First-principles data

Q: What does r²SCAN on HSE06 geometries give for vanadium (V, which isn't a vacancy) on Si's site next to interstitial F in 4H-SiC in P63mc (4H polytype, charge -2, spin 1, on the hexagonal site of Si, about Cs symmetry)?
A: The combined contribution of all carbon atoms to the net spin magnetisation is 0.01 electrons, the combined contribution of all fluorine atoms to the net spin magnetisation is 0.04 electrons, the combined contribution of all silicon atoms to the net spin magnetisation is 0.16 electrons and the combined contribution of all vanadium atoms to the net spin magnetisation is 1.80 electrons.